Calculations on As3 C3 Ti4 W2 (space group C2/c) with r²SCAN yield a resistivity times mean free path along worst axis of 30.6 ×10⁻¹⁶ Ω m². With r²SCAN, we obtain for SrCo2Ge2 (space group I4/mmm) a resistivity times mean free path along worst axis of 31.0 ×10⁻¹⁶ Ω m². With r²SCAN, we obtain for Yb2Ru3RhSi4 (space group P-4m2) a resistivity times mean free path along worst axis of 14.8 ×10⁻¹⁶ Ω m² and a spin polarisation of current of 46 %. Calculations on the lanthanum rhodium copper boride LaRh2Cu2B (space group Cmm2) with r²SCAN yield a resistivity times mean free path along worst axis of 31.0 ×10⁻¹⁶ Ω m². With r²SCAN, we obtain for the thulium osmium boride TmOsB2 (space group Pnma) a resistivity times mean free path along worst axis of 35.3 ×10⁻¹⁶ Ω m². With r²SCAN, we obtain for the Ce-Re-Al compound Ce2ReAl3 (space group P63/mmc) a resistivity times mean free path along worst axis of 49.8 ×10⁻¹⁶ Ω m². With r²SCAN, we obtain for Ba2Zn6Sn3 (space group P-62m) a resistivity times mean free path along worst axis of 78.6 ×10⁻¹⁶ Ω m². With r²SCAN, we obtain for the yttrium cobalt silicide Y3CoSi3 (space group C2/m) a resistivity times mean free path along worst axis of 75.9 ×10⁻¹⁶ Ω m². With r²SCAN, we obtain for the Mg-Mn-Au compound Mg2MnAu8 (space group C2/m) a resistivity times mean free path along worst axis of 15.6 ×10⁻¹⁶ Ω m² and a spin polarisation of current of 26 %. Calculations on La2Ni3IrP4 (space group P-4m2) with r²SCAN yield a resistivity times mean free path along worst axis of 37.9 ×10⁻¹⁶ Ω m² and a spin polarisation of current of 28 %. With r²SCAN, we obtain for the Ta-V-W compound TaVW3 (space group Cmcm) a resistivity times mean free path along worst axis of 13.6 ×10⁻¹⁶ Ω m². Calculations on the lanthanum nickel bismuth antimonide La2Ni4BiSb3 (space group P-4m2) with r²SCAN yield a resistivity times mean free path along worst axis of 32.4 ×10⁻¹⁶ Ω m². Calculations on the Sc-Ni-Al compound Sc2NiAl (space group Pmm2) with r²SCAN yield a resistivity times mean free path along worst axis of 45.9 ×10⁻¹⁶ Ω m². Calculations on the manganese antimonide Mn4Sb3 (space group C2/m) with r²SCAN yield a resistivity times mean free path along worst axis of 44.3 ×10⁻¹⁶ Ω m² and a spin polarisation of current of 22 %. Calculations on the Eu-Pb-Bi compound EuPb2Bi (space group P4/mmm) with r2SCAN+rVV10 yield a resistivity times mean free path along worst axis of 16.2 ×10⁻¹⁶ Ω m². With r²SCAN, we obtain for the Ca-Pt-In compound CaPtIn3 (space group I4mm) a resistivity times mean free path along worst axis of 12.7 ×10⁻¹⁶ Ω m². With r2SCAN+rVV10, we obtain for the thallium europium chloride Tl2EuCl8 (space group P2/c) a resistivity times mean free path along worst axis of 281 ×10⁻¹⁶ Ω m². With r²SCAN, we obtain for the yttrium palladium silicide Y3Pd2Si3 (space group Cmcm) a resistivity times mean free path along worst axis of 77.2 ×10⁻¹⁶ Ω m². Calculations on the palladium platinum germanide Pd6Pt2Ge (space group P-1) with r²SCAN yield a resistivity times mean free path along worst axis of 13.0 ×10⁻¹⁶ Ω m². Calculations on the Dy-Co-Al compound Dy2Co2Al (space group Immm) with r²SCAN yield a resistivity times mean free path along worst axis of 24.0 ×10⁻¹⁶ Ω m². With r²SCAN, we obtain for P1 Sc4 Te3 (space group Cmmm) a resistivity times mean free path along worst axis of 42.9 ×10⁻¹⁶ Ω m². With r²SCAN, we obtain for the calcium scandium iridium oxide Ca2ScIrO6 (space group C2/m) a resistivity times mean free path along worst axis of 42.5 ×10⁻¹⁶ Ω m² and a spin polarisation of current of -100 %. Calculations on LaRhCuSn2 (space group P21/m) with r²SCAN yield a resistivity times mean free path along worst axis of 22.6 ×10⁻¹⁶ Ω m². Calculations on the magnesium iridium zinc boride Mg2Ir5ZnB2 (space group P4/mbm) with r²SCAN yield a resistivity times mean free path along worst axis of 20.8 ×10⁻¹⁶ Ω m².